DFT results

[DFT (r2SCAN)] AgAu5Ge (silver gold germanide) in P4/mmm, (113) surface: surface energy γ = 0.8 J/m²
[r2SCAN+rVV10, with faces that a learned potential relaxed and DFT didn't] Sc5Te3 in P63/mcm: formation energy of a 5 nm nanoparticle from MLIP-relaxed slabs (no DFT relaxation) = -0.795 eV/atom
[DFT (r2SCAN)] Mn-Fe compound Mn3Fe in Pmmm: minimum site-exchange energy of two unlike atoms = 0.38 eV
[r2SCAN, quasi-harmonic to first order] Cu2ScO4 (copper scandium oxide) in C2/c: r2SCAN-calculated average linear thermal expansivity at T = 300 K = 8.0 ppm/°C, r2SCAN average linear TEC in the range 300–1000 K = 9.5 ppm/°C, mode-averaged Grüneisen parameter at 300 K calculated with the r²SCAN functional = 1.36, r2SCAN thermal pressure coefficient at 300 K = 4.31 MPa/K